Computed values

HSE06 on r2SCAN geometries run on amorphous InGaZnO4 with a low mass density of 5.24 g cm⁻³, In atom (bonded to 4 O; to 5 O without the defect; 3.97 Å from the defect) at interstitial H (charge -1; as H on metal; nearest metals In at 1.7 Å, Ga at 2.7 Å, Zn at 3.0 Å, Zn at 3.3 Å and Ga at 3.5 Å) (remark: such values missed their lab check, which had only other elements; a learned potential made the glass; usually not the lowest form at this charge) finished: quadrupole coupling C_Q of ¹¹⁵In = -169 MHz